Computed values

Formula  Space group  Case  Method  N(E) within ~0.2 eV of EF [states/eV per atom]
Cu2Pd3Mg  -  (10-10)-oriented film, t_film ≈ 7 Å, surface ∥ parent {211}_cubic, outermost Cu → Au  LDA (VWN)  0.333
Al3Ni2Ta  P4/mmm  (110) surface plane, d_slab = 6.1 Å  WC  0.655